- Si(100)-(2×1), with one H on each dimer atom, then modified (H replaced by F: 1.7 per nm²), recoil ejection of F from the surface, kick along the outward normal to the F atom, which has 1 F-Si bond to the surface and is outermost, 1.18 nm² cell at 0 K, one trajectory after a recoil of 6.778 eV: r²SCAN molecular dynamics force pulling the F atom back toward the surface at 6.78 fs 3.82 eV/Å, force pulling the F atom back toward the surface at 14.87 fs 2.94 eV/Å, force pulling the F atom back toward the surface at 23.87 fs 2.14 eV/Å, force pulling the F atom back toward the surface at 35.87 fs 1.15 eV/Å, force pulling the F atom back toward the surface at 49.37 fs 0.55 eV/Å